## CoCu [R-3m]
PBEsol results
density of states within about 0.2 eV of the Fermi energy: 0.993 states/eV per atom
mean carrier speed at the Fermi energy: 3.383 10⁵ m/s
spin polarization near the Fermi level: -65.66 %
largest local spin magnetic moment μ_spin: 1.567 μ_B
relative energy E_rel (reference: P2/m structure): 4.25 meV atom⁻¹

## CuSnPbBr6 [P312], at 8 GPa
rVV10 results
density of states within about 0.2 eV of the Fermi energy: 0.207 states/eV per atom

## LaH3 [Fm-3m]
PBE results
remark: doubtful
density of states within about 0.2 eV of the Fermi energy: 0.023 states/eV per atom

## AgSnAs [P4_2/mmc]
PW91 results
density of states within about 0.2 eV of the Fermi energy: 0.307 states/eV per atom

## ordered Sn2.5Ge0.5C2 [R3m]
LAK results
density of states within about 0.2 eV of the Fermi energy: 0.343 states/eV per atom

## La3Ni2B2N3 [I4/mmm], +1.2% biaxial strain in the (001) plane
LDA results
density of states within about 0.2 eV of the Fermi energy: 0.352 states/eV per atom
strain-induced change in total energy: 3.276 meV atom⁻¹
⟨σ∥⟩ (tension positive): 3.307 GPa

## NiAs-type NiTe
PBEsol results
density of states within about 0.2 eV of the Fermi energy: 0.597 states/eV per atom
mean carrier speed at the Fermi energy: 4.909 10⁵ m/s

## δ-Pd2Al3 [P-3m1]
LAK results
density of states within about 0.2 eV of the Fermi energy: 0.203 states/eV per atom

## Cd7Sb [P4/mmm]
PBEsol results
remark: doubtful
density of states within about 0.2 eV of the Fermi energy: 0.409 states/eV per atom

## TiNbSi4 [F222], (010) in-plane biaxial strain of -3.6%
PBEsol results
density of states within about 0.2 eV of the Fermi energy: 0.265 states/eV per atom

## B31 NiSi
LAK results
density of states within about 0.2 eV of the Fermi energy: 0.239 states/eV per atom

## AuIn [P4/mmm], +2% [001] uniaxial strain
PBE results
density of states within about 0.2 eV of the Fermi energy: 0.324 states/eV per atom
strain-induced change in total energy: 2.347 meV atom⁻¹
uniaxial stress (tension positive): 1.697 GPa